First-principles data

r2SCAN run on VTiZr3N5 in Imm2, No. 44 (remark: not the ground state) finished: V/N = 11.2 Å³/atom
PBEsol run on Yb9Si13Ge2 in Cm, No. 8, middle dopant pair (remark: doubtful) finished: electronic density of states near the Fermi level (within about 0.4 eV) = 3.056 states/eV per atom
HSE06 run on SnV2(100) slab in I4/mmm, No. 139, film thickness 6.5 Å (remark: doubtful) finished: electronic density of states near the Fermi level (within about 0.2 eV) = 0.499 states/eV per atom
PBEsol run on TaCaN2(10-10) slab in R-3m, No. 166, film thickness 4.5 Å finished: electronic density of states near the Fermi level (within about 0.2 eV) = 0.381 states/eV per atom
r2SCAN run on GaFe5V4(110) slab in P4/mmm, No. 123, film thickness 6.0 Å (remark: doubtful) finished: electronic density of states near the Fermi level (within about 0.2 eV) = 0.862 states/eV per atom, spin polarization near the Fermi level = -28.98 %, largest atomic spin magnetic moment = 2.244 Bohr magnetons
PBEsol+D3(BJ) run on delta-AlLiO2(110) slab, film thickness 5.5 Å finished: electron affinity χ = 2.05 eV
PBEsol run on RhNbSb in F-43m, No. 216 finished: electronic density of states near the Fermi level (within about 0.2 eV) = 1.240 states/eV per atom, mean carrier speed at the Fermi energy = 2.194 10⁵ m/s, spin polarization near the Fermi level = 15.42 %, largest atomic spin magnetic moment = 0.405 Bohr magnetons
vdW-DF-C09 run on Co3Ru2, (001)-oriented film, slab thickness ca. 13 Å, Miller indices {110} in the underlying cubic lattice, Pd substitution at the outermost Ru positions finished: work function = 4.55 eV
r²SCAN+D3(BJ)-ATM run on Cd2Mg2KAs3 in R-3m, No. 166, neutral potassium-site vacancy, simulation box of 32 atoms finished: calculated largest energy gap near the Fermi level = 0.744 eV, calculated E_LUMO − E_HOMO = 0.000 eV
r2SCAN run on ZrNi5Al4 in P4/mmm, neutral Ni vacancy (site 3 of 3), 40-atom cell finished: largest displacement of a host atom = 0.086 angstrom
HSE03 run on ordered Zr0.75Ti0.25Te2 in C2/m, No. 12, neutral tellurium-site vacancy (site 1 of 4), simulation box of 24 atoms finished: electronic density of states near the Fermi level (within about 0.4 eV) = 0.279 states/eV per atom
MACE-MPA-0 (machine-learned potential) run on InZnSc in P63mc, No. 186 finished: lowest Γ-point phonon frequency excluding acoustic modes (imaginary reported as negative) = 80.07 cm⁻¹
MACE-MPA-0 (machine-learned potential) run on PdGeBi(100) slab in C2/m, No. 12, film thickness 17.5 Å finished: surface energy γ = 0.44 J/m²
rVV10 run on TiSTe in P2/m, No. 10, 2D form, layer number N = 1 finished: formation energy per atom = -0.94 eV per atom
r²SCAN+rVV10 run on HfNi2As2 in P-3m1, (11-20) surface, 7.9 Å film finished: work function = 4.66 eV
r²SCAN+rVV10 run on SnNiRhLaAs in P4/nmm, No. 129 finished: electronic density of states near the Fermi level (within about 0.2 eV) = 0.566 states/eV per atom